{"compound": "a-Y2Si2O7", "system": "one Ne atom, energetically preferred site in one glass model, centered 2.5 Å from the nearest atom of the unperturbed network, closest approach Ne–O at 2.56 Å", "method": "r2SCAN on r2SCAN+rVV10 geometries", "remark": "not checked against measurements; a learned potential made the glass", "solution energy (from the free gas, negative if bound) [eV]": 0.14}